DFT results

- sinoite (Si₂N₂O), (110) slab, 18.8 Å film: GGA-PBEsol ionization energy 6.76 eV
- orthorhombic magnesium cadmium oxide (Mg₂CdO₃) [Immm], (010) slab, 8.9 Å film: GGA-PBE ionization energy 4.95 eV
- wurtzite GaN [P63mc], (10-10) surface, 11.2 Å film: HSE06@PBE ionization energy 6.53 eV; vs experimental value: GaN (P63mc): ionisation energy = 7.5 eV (p-type; sum of electron affinity and band gap)
- orthorhombic magnesium zinc telluride (MgZnTe₂) [Pmc2₁], (110) slab, 11.6 Å film: GGA-PBE ionization energy 5.51 eV
- WMoSe4 [Pmmn], sheet, 1 layer: rev-vdW-DF2 ionization energy 5.43 eV
- cubic AlP, (110) slab, 5.8 Å film: PBE0@PBE ionization energy 6.42 eV
- rhombohedral HgCdSTe [R3m], (112̄0) slab, 6.7 Å film: GGA-PBEsol ionization energy 5.35 eV
- ZrGeO4 [I-4m2], (100) surface, 7.7 Å film: GGA-PBE ionization energy 6.64 eV